Calculated properties

crystal	method	remark	valence offset (film less substrate) [eV]	conduction offset (film less substrate) [eV]
tetragonal CuGaSe2 (110) on top of tetragonal ZnGeP2 (110)	r2SCAN+rVV10	not checked against measurements	0.26	-0.57
tetragonal Ba2HfS4 (110) on top of trigonal Ag2BaS2 (10-11)	r2SCAN+rVV10 with HSE06 band edges	-	-0.62	-0.98
InSe (0001) [P63/mmc] on top of cubic YN (100)	r2SCAN+rVV10 with HSE06 band edges	-	-1.02	-0.96
cubic Cs2PtCl6 (111) on top of rhombohedral BaGeF6 (11-20)	r2SCAN+rVV10 with HSE06 band edges	-	3.01	-2.39
trigonal SrMg2As2 (0001) on top of orthorhombic GeSe (100)	r2SCAN+rVV10 with HSE06 band edges	-	-0.09	0.44
trigonal BaMg2P2 (0001) on top of tetragonal CuPN2 (100)	r2SCAN+rVV10 with HSE06 band edges	-	-0.06	-1.59
cubic InSb (111)A on top of hexagonal Al5C3N (0001)	r2SCAN+rVV10 with HSE06 band edges	-	1.54	-0.68
trigonal SiO2 (01-11) on top of cubic InP (110)	r2SCAN+rVV10 with HSE06 band edges	-	-3.42	3.07